DFT results

We ran r2SCAN+U on VCrO$_{3}$ [R3c] and found that its bulk modulus is 229 GPa.
When Rh$_{3}$CaSi$_{2}$ [Imma] is calculated with r2SCAN, the magnetic moment is 0.0 μB per atom.
When Ga$_{4}$HgAs$_{4}$S(11$\bar{2}$0) surface [R3m] is calculated with r2SCAN+rVV10, the semilocal electron affinity is 4.37 eV and the semilocal ionisation energy is 5.23 eV.
We ran HSE06 on V$_{12}$PdCa$_{3}$O$_{32}$ [P$\bar{1}$] and found that its density is 3.50 g/cm³ and its energy above competing phases is 33 meV/atom.